Q: What does r2SCAN give for an O atom (bonded to 2 In and 2 Zn; to 3 In and 1 Zn without the defect; 2.50 Å from the defect) at an O vacancy (charge 0; the missing O was bonded to 2 In and 1 Zn; nearest metals Zn at 1.7 Å, In at 1.7 Å, In at 2.1 Å, In at 3.2 Å and In at 3.4 Å) in In-Zn-O in the amorphous phase (In:Zn at. ratio 1:1) (remark: not checked against measurements; a learned potential made the glass; with the core hole its sign may differ)?
A: The initial-state oxygen 1s core-electron binding energy minus its mean value in the film without defects is 0.15 eV and the initial-state contribution to the O 1s binding energy shift, referenced to the same atom with no defect present is 0.17 eV.

Task: estimate the r2SCAN result for an O atom (bonded to 2 In and 1 Ga; 3.77 Å from the defect) at an O vacancy (charge +2; the missing O was bonded to 2 In and 1 Ga; nearest metals In at 2.1 Å, In at 2.4 Å, Ga at 2.6 Å, Ga at 3.6 Å and In at 3.7 Å) in amorphous In-Ga oxide (In:Ga = 1:1) (remark: not checked against measurements; a learned potential made the glass; includes a lasting rearrangement of the glass; without the cell's charged background, about 0.2 eV higher per unit of positive charge; with the core hole its sign may differ).
Answer: initial-state oxygen 1s core-electron binding energy minus its mean value in the film without defects -0.42 eV and initial-state contribution to the O 1s binding energy shift, referenced to the same atom with no defect present 0.21 eV

Task: estimate the r2SCAN result for an O atom (bonded to 2 In and 1 Ga; 2.63 Å from the defect) at interstitial H (charge -1; as H on metal; nearest metals In at 1.8 Å, In at 2.0 Å, Ga at 2.1 Å, In at 2.6 Å and In at 3.5 Å) in In-Ga-Zn oxide (amorphous, 4:2:3 metal atomic ratio) (remark: not checked against measurements; a learned potential made the glass; usually not the lowest form at this charge; without the cell's charged background, about 0.2 eV higher per unit of positive charge; with the core hole its sign may differ).
Answer: initial-state oxygen 1s core-electron binding energy minus its mean value in the film without defects -0.23 eV and initial-state contribution to the O 1s binding energy shift, referenced to the same atom with no defect present -0.28 eV

Task: estimate the r2SCAN result for an O atom (bonded to 2 In, 1 Ga and 1 Zn; to 1 In, 1 Ga and 1 Zn without the defect; 2.58 Å from the defect) at an O vacancy holding one H (charge -1; as H on metal; the missing O was bonded to 1 In and 2 Ga; nearest metals Ga at 1.9 Å, In at 2.0 Å, Ga at 2.7 Å, Zn at 3.1 Å and Zn at 3.3 Å) in In-Ga-Zn oxide (amorphous, 2:1:1 metal atomic ratio) (remark: not checked against measurements; a learned potential made the glass; it may ionize in a larger cell; metals trap two of the electrons, and in HSE06 such forms are almost never as stable as charge +1; without the cell's charged background, about 0.2 eV higher per unit of positive charge; with the core hole its sign may differ).
Answer: initial-state oxygen 1s core-electron binding energy minus its mean value in the film without defects 0.04 eV and initial-state contribution to the O 1s binding energy shift, referenced to the same atom with no defect present 0.30 eV

Q: What does r2SCAN give for an O atom (bonded to 3 In; 3.06 Å from the defect) at an O vacancy (charge +2; the missing O was bonded to 3 In; nearest metals In at 2.5 Å, In at 2.9 Å, In at 3.2 Å, In at 3.6 Å and In at 3.8 Å) in amorphous In2O3 (remark: not checked against measurements; a learned potential made the glass; includes a lasting rearrangement of the glass; without the cell's charged background, about 0.2 eV higher per unit of positive charge; with the core hole its sign may differ)?
A: The initial-state oxygen 1s core-electron binding energy minus its mean value in the film without defects is -0.63 eV and the initial-state contribution to the O 1s binding energy shift, referenced to the same atom with no defect present is -0.08 eV.

Task: estimate the r2SCAN result for an O atom (bonded to 2 In and 1 Ga; 3.64 Å from the defect) at interstitial H (charge +1; as a hydroxyl; nearest metals Ga at 2.4 Å, In at 2.5 Å, Ga at 2.5 Å, In at 2.6 Å and In at 3.3 Å) in In-Ga-O in the amorphous phase (In:Ga at. ratio 3:1) (remark: not checked against measurements; a learned potential made the glass; without the cell's charged background, about 0.2 eV higher per unit of positive charge; with the core hole its sign may differ).
Answer: initial-state oxygen 1s core-electron binding energy minus its mean value in the film without defects -0.14 eV and initial-state contribution to the O 1s binding energy shift, referenced to the same atom with no defect present 0.16 eV

Task: estimate the r2SCAN result for an O atom (of a hydroxyl; neighbours Ga at 1.98 Å (which has 4 O), Zn at 2.07 Å (5 O), Zn at 2.10 Å (4 O); H at 0.975 Å; 0.97 Å from the defect) at interstitial H (charge -1; as a hydroxyl; nearest metals Ga at 2.4 Å, Zn at 2.5 Å, Zn at 2.6 Å, Zn at 2.7 Å and Ga at 2.9 Å) in In-Ga-Zn oxide (amorphous, 1:3:6 metal atomic ratio) (remark: not checked against measurements; a learned potential made the glass; metals trap two of the electrons, and in HSE06 such forms are almost never as stable as charge +1; includes a lasting rearrangement of the glass; without the cell's charged background, about 0.2 eV higher per unit of positive charge; with the core hole its sign may differ).
Answer: initial-state oxygen 1s core-electron binding energy minus its mean value in the film without defects 1.49 eV and initial-state contribution to the O 1s binding energy shift, referenced to the same atom with no defect present 1.29 eV

Q: What does r2SCAN give for an O atom (bonded to 2 Ga and 1 Zn; 3.79 Å from the defect) at interstitial H (charge +1; as a hydroxyl; nearest metals Zn at 2.4 Å, Ga at 2.6 Å, Ga at 2.6 Å, In at 3.1 Å and Zn at 3.2 Å) in low-density a-InGaZnO4 model with ρ = 5.53 g·cm⁻³ (remark: not checked against measurements; a learned potential made the glass; without the cell's charged background, about 0.2 eV higher per unit of positive charge; with the core hole its sign may differ)?
A: The initial-state oxygen 1s core-electron binding energy minus its mean value in the film without defects is -0.21 eV and the initial-state contribution to the O 1s binding energy shift, referenced to the same atom with no defect present is 0.19 eV.

Task: estimate the r2SCAN result for an O atom (bonded to 3 Ga; 1.57 Å from the defect) at interstitial H (charge +1; as a hydroxyl; nearest metals Ga at 2.4 Å, Ga at 2.5 Å, Ga at 2.6 Å, Ga at 2.6 Å and Ga at 2.7 Å) in amorphous Ga2O3 (remark: not checked against measurements; a learned potential made the glass; without the cell's charged background, about 0.2 eV higher per unit of positive charge; with the core hole its sign may differ).
Answer: initial-state oxygen 1s core-electron binding energy minus its mean value in the film without defects 0.30 eV and initial-state contribution to the O 1s binding energy shift, referenced to the same atom with no defect present 0.46 eV

Q: What does r2SCAN give for an O atom (bonded to 4 In; 2.84 Å from the defect) at an O vacancy holding one H (charge -1; as H on metal; the missing O was bonded to 2 In and 1 Ga; nearest metals In at 1.8 Å, In at 2.2 Å, Ga at 2.9 Å, Ga at 3.2 Å and Ga at 3.2 Å) in amorphous In-Ga oxide (In:Ga = 2:1) (remark: not checked against measurements; a learned potential made the glass; it may ionize in a larger cell; metals trap two of the electrons, and in HSE06 such forms are almost never as stable as charge +1; without the cell's charged background, about 0.2 eV higher per unit of positive charge; with the core hole its sign may differ)?
A: The initial-state oxygen 1s core-electron binding energy minus its mean value in the film without defects is -0.11 eV and the initial-state contribution to the O 1s binding energy shift, referenced to the same atom with no defect present is 0.00 eV.

Task: estimate the r2SCAN result for an O atom (bonded to 1 In and 3 Zn; 2.46 Å from the defect) at an O vacancy holding two H (charge 0; as two H on metals; the missing O was bonded to 3 In and 1 Zn; nearest metals In at 2.1 Å, Zn at 2.1 Å, In at 2.2 Å, In at 2.6 Å and Zn at 2.9 Å) in In-Zn-O in the amorphous phase (In:Zn at. ratio 1:3) (remark: not checked against measurements; a learned potential made the glass; with the core hole its sign may differ).
Answer: initial-state oxygen 1s core-electron binding energy minus its mean value in the film without defects 0.42 eV and initial-state contribution to the O 1s binding energy shift, referenced to the same atom with no defect present 0.27 eV

Task: estimate the r2SCAN result for an O atom (bonded to 3 Ga; 3.39 Å from the defect) at interstitial H (charge +1; as a hydroxyl; nearest metals Zn at 2.4 Å, Zn at 2.5 Å, Zn at 2.7 Å, Ga at 3.1 Å and Ga at 3.1 Å) in amorphous In-Ga-Zn oxide (In:Ga:Zn = 1:2:1) (remark: not checked against measurements; a learned potential made the glass; without the cell's charged background, about 0.2 eV higher per unit of positive charge; with the core hole its sign may differ).
Answer: initial-state oxygen 1s core-electron binding energy minus its mean value in the film without defects 0.23 eV and initial-state contribution to the O 1s binding energy shift, referenced to the same atom with no defect present 0.05 eV